Crystal, Space group, System, Functional, Difference between the minimum direct gap and the fundamental gap in PBE-1/2 applied to Cu 3d and S 3p [eV]
CuInSnS4 thiospinel, "Imma, No. 74", shells: Cu 3d S 3p, PBE-1/2 on Cu 3d and S 3p, 0.07